Calculated properties

When the reaction MoCl5 → MoCl4* + Cl* at a full inhibitor layer of bis(dimethylamino)dimethylsilane (bound by SiMe2(NMe2)2 + H* → SiC4H12N* + C2H7N; 2.3 per nm²) on hydroxylated monoclinic ZrO2(-111) facet bearing 4.5 bridging OH groups per square nanometer (1.33 nm² supercell, gas pressure 10 Pa) is calculated with transition-state theory on optB88-vdW//r²SCAN+rVV10 (remark: not checked against measurements; from a constrained structure, not a true saddle; the reference layer relaxed to a lower form; with estimated vibrations), the log10 of the rate constant from the adsorbed state in s⁻¹ at 400 °C is -17.1. When AlMe3 adsorbed on bare amorphous InGaZnO4 (coverage 0.86 per nm², intact) is calculated with rev-vdW-DF2//r²SCAN+rVV10 (remark: not checked against measurements; one small patch, and a learned potential made the glass; counts from the monomer, though the vapour can be largely dimers; at best metastable, as a reacted form is lower in r2SCAN+rVV10), the binding energy to the surface (negative if bound) is -2.03 eV. When an O vacancy holding one H in amorphous Ga-Zn oxide (Ga:Zn = 2:1) is calculated with DD-PBE0 (remark: a learned potential made the glass; not checked against measurements), the σ(E_m,min) over sites, metal-bound H → OH, q = +1 is 0.34 eV and the site-to-site standard deviation of the lowest H hopping barrier, metal-to-metal hops, q = +1 is 0.66 eV. When a Hf monovacancy neighboring a Si-on-Hf substitution in monoclinic hafnium dioxide (most stable geometry for each charge state) is calculated with DD-r²SCAN (remark: the supercell may bias an open shell's anisotropy; not checked against measurements), the minimum eigenvalue of the elastic dipole tensor P(q = -3), electron chemical potential at the VBM (positive for a defect that expands the host) is 2.6 eV, the P_2 (principal elastic dipole components ordered P_1 ≤ P_2 ≤ P_3, positive = expansive), q = -3, E_F = E_VBM is 6.1 eV and the most positive principal value of the elastic dipole tensor for charge state -3, Fermi level pinned at the VBM (positive for an expansive defect) is 18.4 eV. We ran harmonic transition-state theory on RPBE//rev-vdW-DF2 on the surface reaction cyclo[C(CH3)CH2CH2CH2CH](ads) → cyclo[C(CH3)CH2CH2CHCH](ads) + H(ads) on Al3Sc(111) with mixed Al/Sc termination and found that its log10 of the site-normalized backward rate constant in s⁻¹ at unit coverages, 300 °C is 5.0 and its common logarithm of the reaction probability per molecule striking the surface from the gas at 300 °C is -15.1. When the reaction Si-H* + RuCpEt(CO)2 → Si-Ru(C5H5)(CO)2* + C2H6 (RuCpEt(CO)2 = dicarbonyl(cyclopentadienyl)(ethyl)ruthenium) on Si(100)-(2×1):H with one H per dimer atom (1.18 nm² supercell, gas pressure 10 Pa) is calculated with transition-state theory on rev-vdW-DF2//r²SCAN+rVV10 (remark: this method missed its lab check on sticking probabilities; a lower path may exist; with estimated vibrations), the log10(net TOF / s⁻¹) at 150 °C, without competing reactions is -18.0, the log10(net TOF / s⁻¹) at 250 °C, without competing reactions is -14.6, the log10(net TOF / s⁻¹) at 350 °C, without competing reactions is -12.3 and the log10(net TOF / s⁻¹) at 450 °C, without competing reactions is -10.5. When the reaction PhCOOH → C7H5O2* + H* (by C-H scission; PhCOOH = benzoic acid) on bare Cu(111) slab (surface cell area 0.88 nm²) is calculated with rev-vdW-DF2//r²SCAN+rVV10 (remark: not checked against measurements), the reaction energy to the adsorbed products, relative to the separated reactants is 0.43 eV. When Mo(CH2CHCH2)4(g) + 2 CH3CH(CH3)OH(g) → Mo(s) + 2 CH3C(CH3)O(g) + 4 CH3CHCH2(g) is calculated with ωB97M(2) with measured sublimation enthalpies (remark: the same calculation in ωB97M-V missed its lab check), the reaction enthalpy at 298 K is -1.05 eV. When gaseous AlMe3(py) (py: pyridine) is calculated with PBE0-D3(BJ), the Al-L bond length (L bound through C) is 1.981 Å, the Al-L bond length (L bound through N) is 2.057 Å, the IAO charge on the central Al is 1.06 e and the q(Al) of the central atom from Bader analysis is 2.35 e. When the gas-phase reaction SiH3(NEtMe) → SiH3(NHMe) + C2H4 is calculated with r²SCAN-D4//PBE0-D3(BJ) (remark: not checked against measurements), the ΔrH(298 K) is 81.5 kJ mol⁻¹. We ran CCSD(T)//ωB97X-D3(BJ) on the gas-phase dissociative electron attachment e⁻ + Mo(NtBu)H2 → MoH2⁻ + NtBu (remark: not checked against measurements; some of this molecule's thresholds have a large triples correction) and found that its thermochemical threshold at 0 K is 3.68 eV. We ran r²SCAN on P at a vacancy trap on the Ni sublattice of NiAl (nickel monoaluminide) (space group Pm-3m) (P adjacent to 8 Al and 6 Ni, including the cost of creating the Ni vacancy, relative to gas-phase P2 and pure nickel) (remark: not checked against measurements) and found that its heat of solution without zero-point correction is 1.29 eV and its zero-point-corrected energy of solution ΔE_sol is 1.31 eV. We ran rev-vdW-DF2//r²SCAN+rVV10 on the reaction WCl5 → WCl4* + Cl* (dissociative adsorption) on uncovered Ir(111) surface (1.02 nm² supercell) (remark: r2SCAN+rVV10 missed its lab check on barriers) and found that its activation energy with respect to the adsorbed reactant is 0.26 eV, its apparent activation energy (TS relative to the separated reactants) is -2.96 eV and its reverse barrier is 0.35 eV. When an unsupported (100) film with a thickness of 2.28 nm, made of Rh (metallic rhodium) (space group Fm-3m) (12 atomic layers thick, [001] transport direction, T = 300 K) is calculated with RPBE on rescaled r²SCAN geometries (remark: not checked against measurements), the ballistic-limit G/W is 54.7 G₀/nm, the ballistic conductance per unit area is 1.83 ×10¹⁵ S/m², the area-normalized ballistic conductance relative to bulk is 0.787 and the fraction of bulk conductivity at the same constant scattering time is 0.605. We ran HSE06-D3(BJ)//r²SCAN+rVV10 on the reaction N-H* + MoF6 → N-MoF5* + HF on NH2/NH3-terminated AlN(0001), with NH2 on 3/4 and NH3 on 1/4 of the topmost Al atoms (surface cell area 1.00 nm²) (remark: not checked against measurements; other bonds change too; the polar slab has an unscreened field) and found that its reaction energy to the adsorbed products, relative to the separated reactants is -1.89 eV, its ΔE_r for non-interacting reactants going to non-interacting products is -1.32 eV and its reaction energy for desorption of the gaseous product is 0.57 eV. When the gas-phase reaction TaF4(NMe2) → TaF4 + NMe2 is calculated with r²SCAN-D4//PBE0-D3(BJ) (remark: not checked against measurements), the bond strength as the dissociation enthalpy at T = 298 K is 340.5 kJ mol⁻¹. We ran r²SCAN on an O atom (bonded to 2 Ga and 1 Zn; 3.03 Å from the defect) at an O vacancy holding one H (charge +1; as H on metal; the missing O was bonded to 1 In and 2 Ga; nearest metals Ga at 2.0 Å, In at 2.0 Å, Ga at 2.4 Å, Ga at 3.5 Å and Zn at 3.5 Å) in amorphous In-Ga-Zn oxide (In:Ga:Zn = 2:3:1) (remark: such values missed their lab check; a learned potential made the glass) and found that its ¹⁷O quadrupolar coupling constant C_Q is 5.35 MHz and its η (EFG) is 0.33. When the reaction [C2H3O2]* + Ru(EtCp)2 → EtCp* + [C2H3O2]Ru(EtCp)* (Ru(EtCp)2 = bis(ethylcyclopentadienyl)ruthenium) at a full inhibitor layer of acetic acid (bound by AcOH + OH* → C2H3O2* + H2O; 5.7 per nm²), less one molecule per cell, on wurtzite CoO(0001) with 5.7 bridging OH per nm² (a model of cobalt's native oxide) (1.40 nm² cell, gas at 10 Pa) is calculated with transition-state theory on optB88-vdW//r²SCAN+rVV10 (remark: not checked against measurements; from a constrained structure, not a true saddle; this method nearly closes the oxide's gap; with estimated vibrations), the log10 of the rate constant from the adsorbed state in s⁻¹ at 250 °C is -31.5. We ran r²SCAN on an O vacancy (charge +1; the missing O was bonded to 4 Zn; nearest metals Zn at 1.9 Å, Zn at 2.1 Å, Zn at 2.3 Å, Zn at 3.1 Å and In at 3.5 Å) in amorphous indium gallium zinc oxide with an atomic ratio of In:Ga:Zn = 1:1:4 (remark: not checked against measurements; a learned potential made the glass; this form is never the stable one in HSE06) and found that its standard deviation of the complete electron paramagnetic resonance line shape from hyperfine coupling to indium, gallium and hydrogen nuclei is 7.1 mT, its standard deviation of the full EPR spectrum due to In, Ga and H hyperfine splittings excluding the largest-contributing nucleus is 2.8 mT and its spin-density participation ratio normalised to a cell of about 160 atoms is 0.067. We ran HSE06 on a P-on-O substitution in alpha-quartz silicon(IV) oxide (charge 0, spin 1/2, about C1 symmetry, nucleus: O with 2 Si at 1.61 Å, 3.08 Å from the atom with the most spin) and found that its p-orbital spin population in the atom's PAW sphere is 0.011 electrons. We ran ωB97M-V//ωB97X-D3(BJ) on the gas-phase dissociative electron attachment e⁻ + CF3CF=CHF → CF3CCHF⁻ + F (parent molecule: (Z)-1,2,3,3,3-pentafluoropropene) (remark: not checked against measurements) and found that its thermochemical threshold at 0 K is 2.54 eV. We ran a collision-limit estimate on ωB97M-V//PBE0-D3(BJ) on the gas-phase reaction GaH2(OEt) → GaH2 + OEt (remark: not checked against measurements) and found that its log10 of an upper bound on the high-pressure rate constant in s⁻¹ at 200 °C is -23.9, its log10 of an upper bound on the high-pressure rate constant in s⁻¹ at 300 °C is -16.5 and its log10 of an upper bound on the high-pressure rate constant in s⁻¹ at 400 °C is -11.3. We ran r²SCAN+rVV10 on a C atom (bonded to 2 H, C and Ga) of intact adsorbed GaEt3 on bare TiN(100) (coverage 0.86 per nm²) and found that its C–H bond length is 1.10 Å, its bonded C–C distance is 1.53 Å, its C–Ga bond length is 2.00 Å and its height above the topmost non-hydrogen atom of the adsorbate-free surface is 3.0 Å. We ran r²SCAN ΔSCF on r²SCAN+rVV10 geometries on a Cl atom (in Cl2HOTi; bonded to Ti; one of 2 alike) of the adsorbed product of the step O-TiCl3* + H2O → O-TiCl2(OH)* + HCl (earlier: TiCl4 binds at O-H and loses Cl as HCl) on OH-terminated anatase TiO2(001) (4.7 terminal OH nm⁻²) (at a coverage of 0.78/nm²) (remark: not checked against measurements; the real surface's full reconstruction is left out; the product may have lower forms) and found that its Cl 2p3/2 XPS chemical shift referenced to the Cl atom bonded to Ti in the free TiCl4 molecule is -1.90 eV, its initial-state part of BE(Cl 2p3/2) − BE(2p3/2 of Ti-bonded Cl in TiCl4 gas) is -0.78 eV and its screening contribution to the Cl 2p3/2 binding energy shift with respect to Cl bound to Ti in gaseous TiCl4 is -1.12 eV.